DFT results

We ran r2SCAN on N on O's site next to interstitial H in rutile GeO2 (P42/mnm) (charge 0, Cs symmetry, local vibrational mode: the highest of 3, mainly a stretch of N-H) and found that its v = 0 → 1 transition wavenumber in this mode's one-dimensional anharmonic potential is 3247 cm-1, its anharmonic v = 0 → 2 transition wavenumber is 6323 cm-1, its anharmonic v = 0 → 1 transition wavenumber on deuteration (H → D) is 2401 cm-1, its anharmonic isotopic frequency ratio ν_H/νD is 1.352 and its relative frequency shift due to anharmonicity Δν_anh/ν_harm is -4.8 %.